Compound & Space group & Functional & Remark & Energy of mixing ΔE$_{mix}$ (reference states: BeAt$_{2}$ and ZnAt$_{2}$, both in space group Ibam) [meV/atom] \\
\hline
monoclinic Be$_{3}$ZnAt$_{8}$ & C2 & r2SCAN+rVV10 & doubtful: it includes the strain energy of another functional's geometry & 4.244 \\
monoclinic BeZn$_{3}$At$_{8}$ & C2 & r2SCAN+rVV10 & doubtful: it includes the strain energy of another functional's geometry & 4.035 \\